Calculations on C substituting for P (next to 4 Ga) in Ga5AlP6 [C222] (1 in 12) with PET-OMAD-S (machine-learned potential) yield a ΔE_sub of 2.6 eV.

Calculations on molybdenum incorporated on the niobium sublattice (site 2 of 2) in LaYNb2O8 [C2, No. 5] (1 of 4 replaced) with AM05 (remark: doubtful: it includes the strain energy of another functional's geometry) yield a ΔE_sub of 3.3 eV.

With PET-OMat-S (machine-learned potential), we obtain for zinc incorporated on the aluminum sublattice (next to 1 As and 3 P) in Al2PAs [Cm, No. 8] (biaxially strained by -3.6% in the (11-20) plane ({110} in cubic notation), substituted fraction 1/18) a ΔE_sub of 0.9 eV.

With PET-OMAD-S (machine-learned potential), we obtain for substitutional cadmium in α-Al (1 of 27 replaced) a ΔE_sub of 0.5 eV.

Calculations on gallium incorporated on the tin sublattice in Mn3Sn [P6_3/mmc, No. 194] (1 of 6 replaced) with SevenNet-l3i5 (machine-learned potential) yield a ΔE_sub of -0.5 eV.

With PBE+D3, we obtain for phosphorus incorporated on the silicon sublattice (next to 1 C) in GeSi3C3Sn [P3m1, No. 156] (1 of 12 replaced) (remark: doubtful: it includes the strain energy of another functional's geometry) a ΔE_sub of 0.3 eV.

With SevenNet-l3i5 (machine-learned potential), we obtain for selenium incorporated on the phosphorus sublattice in PbSnPCl [R3m, No. 160] (1 of 7 replaced) a ΔE_sub of -0.8 eV.

Calculations on silicon incorporated on the arsenic sublattice in paradamite (HZn2AsO5) (1 of 4 replaced) with PW91 (remark: doubtful: it includes the strain energy of another functional's geometry) yield a ΔE_sub of -3.1 eV.

Calculations on chlorine incorporated on the sulfur sublattice (site 2 of 3) in a sheet of Ge2S3Se (1 of 18 replaced) with PET-MAD-S 1.6 (machine-learned potential) yield a ΔE_sub of -1.1 eV.

Calculations on bismuth incorporated on the magnesium sublattice in MgCu3S2Se2 [P3m1, No. 156] (1 of 4 replaced) with DFT-PBE (remark: doubtful: it includes the strain energy of another functional's geometry) yield a ΔE_sub of 2.2 eV.

Calculations on bromine incorporated on the tellurium sublattice in Ga4TeSeS2 [P3m1, No. 156] (1 of 4 replaced) with r2SCAN+D4 (remark: doubtful: it includes the strain energy of another functional's geometry) yield a ΔE_sub of 0.2 eV.

With r2SCAN+D3(BJ), we obtain for In substituting for Al (4-fold site) in SrAl4 [I4/mmm] (1 in 20) (remark: doubtful: it includes the strain energy of another functional's geometry) a ΔE_sub of -0.1 eV.

With SevenNet-l3i5 (machine-learned potential), we obtain for Se substituting for S (site 2 of 5) in MgCd2Zn2S5 [R3m] (1 in 20) a ΔE_sub of 0.4 eV.

With DFT-r2SCAN, we obtain for tin incorporated on the indium sublattice in Y3InN4 [I4/mmm, No. 139] (1 of 4 replaced) a ΔE_sub of 0.9 eV.

With optB86b-vdW, we obtain for P substituting for Si (site 2 of 2) in SnGe5Si2 [P3m1] (1 in 8) (remark: doubtful: it includes the strain energy of another functional's geometry) a ΔE_sub of 0.3 eV.

Calculations on lead incorporated on the barium sublattice in BaCaTi2O6 [Amm2, No. 38] (1 of 4 replaced) with rev-vdW-DF2 (remark: doubtful: it includes the strain energy of another functional's geometry) yield a ΔE_sub of 4.2 eV.